Calculated properties

HSE06 ΔSCF on r2SCAN+rVV10 geometries run on amorphous SiO2 bearing 4.1 fluorine atoms per square nanometer, surface O atom (bonded to Si, and to B of the adsorbate; level with the adsorbate-free surface's top heavy atom) beside reacted BCl3 (split into BCl2 (on O) and Cl (on Si)), adsorbed at an areal density of 0.69/nm² (remark: its lab check passed, but had no case like this; one small patch, and a learned potential made the glass; the surface is metastable, as it has a lower form; other products may be lower) finished: core-level O 1s binding energy (from the vacuum level of the adsorbate-free surface, calibrated to one measured line) = 539.29 eV, core-level O 1s binding-energy shift (relative to the substrate's own line) = 0.48 eV
r2SCAN ΔSCF on r2SCAN+rVV10 geometries run on pristine copper (111) substrate, O atom (bonded to C, and to Cu of the surface) of intact adsorbed acetone, adsorbed at an areal density of 1.14/nm² finished: core-level O 1s binding energy (from the Fermi level, calibrated to one measured line) = 531.86 eV
HSE06 ΔSCF on r2SCAN+rVV10 geometries run on clean (110) surface of GaAs, O atom (bonded to 3 Ga of the surface) of reacted O3 (split into O2 (on As and Ga) and O (on Ga)), adsorbed at an areal density of 0.74/nm² (remark: its lab check passed, but had no case like this; other products may be lower) finished: core-level O 1s binding energy (from the vacuum level of the adsorbate-free surface, calibrated to one measured line) = 535.40 eV
r2SCAN ΔSCF on r2SCAN+rVV10 geometries run on bare RuAl(110), O atom (bonded to 2 Al and 2 Ru of the surface) of reacted NO (split into N (on Al and Ru) and O (on Al and Ru)), coverage 1.00 per nm² (remark: its lab check passed, but had no case like this; other products may be lower) finished: core-level O 1s binding energy (from the Fermi level, calibrated to one measured line) = 529.55 eV
r2SCAN ΔSCF on r2SCAN+rVV10 geometries run on hydroxylated α-Al2O3(0001) slab carrying 15.3 bridging OH groups per square nanometer of surface, surface O atom (bonded to H and 2 Al, and to Hf of the adsorbate; donating an H bond to O; 0.1 Å above the adsorbate-free surface's top heavy atom; one of 2 alike) beside the adsorbed product of the step O-H* + Hf(OtBu)4 → O-Hf(OtBu)3* + tBuOH, adsorbed at an areal density of 0.73/nm² (remark: its lab check passed, but had no case like this; the product may have lower forms) finished: core-level O 1s binding energy (from the vacuum level of the adsorbate-free surface, calibrated to one measured line) = 535.82 eV, core-level O 1s binding-energy shift (relative to the substrate's own line) = 1.58 eV, initial-state part of the O 1s shift (relative to the substrate's own line) = 1.14 eV, final-state (screening) part of the O 1s shift (relative to the substrate's own line) = 0.44 eV
RPBE ΔSCF on r2SCAN+rVV10 geometries run on pristine molybdenum (110) substrate, O atom (bonded to C; one of 3 alike) of intact adsorbed Mo(CO)6, adsorbed at an areal density of 0.89/nm² (remark: its lab check passed, but had no case like this; partly dissociated, with a bond stretched by over 18%; a charge-transfer final state, so the main line may lie higher) finished: core-level O 1s binding energy (from the Fermi level, calibrated to one measured line) = 532.57 eV
PBEsol ΔSCF on r2SCAN+rVV10 geometries run on bare W(110), O atom (bonded to Mo, and to 3 W of the surface) of intact adsorbed MoO2Cl2, coverage 0.88 per nm² (remark: its lab check passed, but had no case like this; partly dissociated, with a bond stretched by over 18%; at best metastable, as a reacted form is lower) finished: core-level O 1s binding energy (from the Fermi level, calibrated to one measured line) = 531.36 eV
r2SCAN ΔSCF on r2SCAN+rVV10 geometries run on bare β-Si3N4(0001), O atom (bonded to C, and to Si of the surface; accepting an H bond from O) of intact adsorbed acetylacetone (enol), coverage 0.67 per nm² (remark: its lab check passed, but had no case like this; the surface is metastable, as it has a lower form; at best metastable, as a reacted form is lower) finished: core-level O 1s binding energy (from the vacuum level of the adsorbate-free surface, calibrated to one measured line) = 538.04 eV
r2SCAN ΔSCF on r2SCAN+rVV10 geometries run on hydroxylated monoclinic HfO2(-111) surface (2.3 terminal OH/nm², 2.3 bridging OH/nm²), surface O atom (bonded to 2 H and Hf; 0.5 Å above the adsorbate-free surface's top heavy atom) beside intact adsorbed CoCp(CO)2, adsorbed at an areal density of 0.76/nm² (remark: its lab check passed, but had no case like this; a bond of the surface opens; less sure, as electrons probably drifted into a level that the hole pulls down) finished: core-level O 1s binding energy (from the vacuum level of the adsorbate-free surface, calibrated to one measured line) = 539.80 eV, core-level O 1s binding-energy shift (relative to the substrate's own line) = 4.59 eV, final-state (screening) part of the O 1s shift (relative to the substrate's own line) = 2.15 eV
PBEsol ΔSCF on r2SCAN+rVV10 geometries run on Si(100)-(2×1):H with H–Si–Si–H dimers, O atom (in C4H10AlO; bonded to C and Al) of the adsorbed product of the step Si-H* + AlMe2(OiPr) → Si-AlMe(OiPr)* + CH4, adsorbed at an areal density of 0.85/nm² (remark: its lab check passed, but had no case like this; the product may have lower forms) finished: core-level O 1s binding energy (from the vacuum level of the adsorbate-free surface, calibrated to one measured line) = 535.87 eV
r2SCAN ΔSCF run on TiN(001)/amorphous ZrO2/TiN(001) with an excess of 5.2 O atoms nm⁻², O atom (bonded to 1 Ti at 1.77 Å and 1 Zr at 2.01 Å with an angle of 137°; 2.0 Å into the amorphous ZrO2 from the electrode's outer plane) in a stack (remark: atoms' shifts narrowly missed their lab check; one small model of the interface; the oxide's binding energies are probably too high) finished: core-level O 1s binding energy (from the Fermi level, calibrated to one measured line) = 529.69 eV
PBEsol ΔSCF on r2SCAN+rVV10 geometries run on 4H-SiC(0001), with one OH on each top Si atom, surface O atom (bonded to Si, and to Hf of the adsorbate; 0.1 Å above the adsorbate-free surface's top heavy atom) beside reacted Hf(NMe2)4 (turned into C8H25HfN4 (with H from the slab, on O)), coverage 1.02 per nm² (remark: its lab check passed, but had no case like this; an idealized termination; other products may be lower) finished: core-level O 1s binding energy (from the vacuum level of the adsorbate-free surface, calibrated to one measured line) = 534.76 eV
PBEsol ΔSCF on r2SCAN+rVV10 geometries run on bare NiAl(110), O atom (bonded to N, and to Al of the surface) of intact adsorbed N2O, coverage 1.08 per nm² (remark: its lab check passed, but had no case like this; at best metastable, as a reacted form is lower) finished: core-level O 1s binding energy (from the Fermi level, calibrated to one measured line) = 530.74 eV
r2SCAN ΔSCF on r2SCAN+rVV10 geometries run on clean (100) surface of TiN, O atom (bonded to H and C, and to Ti of the surface; donating an H bond to N) of intact adsorbed EtOH, adsorbed at an areal density of 0.86/nm² (remark: its lab check passed, but had no case like this; the hole is probably overscreened in this small cell) finished: core-level O 1s binding energy (from the Fermi level, calibrated to one measured line) = 534.26 eV
PBEsol ΔSCF on r2SCAN+rVV10 geometries run on bare a-InGaZnO4 surface, surface O atom (bonded to O, Zn and In; 2.6 Å below the adsorbate-free surface's top heavy atom) beside reacted F2 (split into F (on Ga and Zn) and F (on Zn)), adsorbed at an areal density of 0.86/nm² (remark: its lab check passed, but had no case like this; one small patch, and a learned potential made the glass; other products may be lower) finished: core-level O 1s binding energy (from the vacuum level of the adsorbate-free surface, calibrated to one measured line) = 538.13 eV, core-level O 1s binding-energy shift (relative to the substrate's own line) = 2.05 eV
RPBE ΔSCF on r2SCAN+rVV10 geometries run on bare Ir(111), O atom (in O2; bonded to O, and to Ir of the surface) of reacted O3 (split into O2 (on Ir) and O (on Ir)), coverage 0.98 per nm² (remark: other products may be lower) finished: core-level O 1s binding energy (from the Fermi level, calibrated to one measured line) = 530.51 eV